| formula | symmetry | case | theory | conductivity mass with 10²⁰ electrons per cm³ at 300 K [mₑ] | peak power factor with electrons at 300 K for 10 fs [μW/(cm K²)] | peak power factor with electrons at 300 K for 10 fs along the best axis [μW/(cm K²)] | conductivity mass with 10²⁰ holes per cm³ at 300 K [mₑ] | peak power factor with holes at 300 K for 10 fs [μW/(cm K²)] | peak power factor with holes at 300 K for 10 fs along the best axis [μW/(cm K²)] |
|---|---|---|---|---|---|---|---|---|---|
| CsCuPSe3 | P21/c | temperature: 300, doping: 20 | r²SCAN with spin-orbit coupling | 0.94 | 6.4 | 7.9 | 2.38 | 5.2 | 8.0 |
| monoclinic Sr4Ag2HgCd3V6O24 | C2/c | temperature: 300, doping: 20 | r²SCAN with spin-orbit coupling | 5.80 | 3.7 | 8.7 | 39.55 | 1.2 | 1.3 |